Calculated properties

vdW-DF2 predicts that triclinic BaSbO3 (P-1) (remark: doubtful) has a hole effective mass (harmonic mean over directions) of 0.718 m0.